Q: What does rev-vdW-DF2 give for 3R-NbS2 (space group R3m) (at 4 GPa)?
A: The reflectance at 589 nm is 29.98 %, the refractive index at 589 nm is 3.391, the extinction coefficient at 589 nm is 0.302, the refractive index at 193 nm is 1.759 and the extinction coefficient at 193 nm is 2.351.

Q: What does PET-MAD-S 1.6 (machine-learned potential) give for InAlPSb (space group P222₁)?
A: The volume is 27.2 Å³ per atom.

Task: estimate the DFT (LDA) result for Ga₂Al₂NSb₃ (space group C2) (remark: doubtful: it includes the strain energy of another functional's geometry).
Answer: formation energy -0.23 eV per atom

Task: estimate the EAM (force field) result for Mo₃Co₃Pt₂ (space group Pmm2) (remark: without LO-TO splitting).
Answer: highest zone-center phonon frequency 350 cm⁻¹